With DFT (LDA), we obtain for wurtzite aluminium arsenide (remark: doubtful: it includes the strain energy of another functional's geometry) a ΔE (vs. Pa$\bar{3}$ phase) of -120.3 meV atom⁻¹.

Calculations on rutile magnesium difluoride in P4$_2$/mnm with AM05 (remark: doubtful: it includes the strain energy of another functional's geometry) yield a ΔE (vs. Pa$\bar{3}$ phase) of -61.34 meV atom⁻¹.

With PET-MAD-S 1.6 (machine-learned potential), we obtain for pyrite-type HAlO$_2$ (started as P213) a ΔE (vs. Pa$\bar{3}$ phase) of 0.00 meV atom⁻¹.

Calculations on rutile hafnium(IV) oxide (started as Imma) with DFT-PBE yield a ΔE (vs. Pa$\bar{3}$ phase) of -104.3 meV atom⁻¹.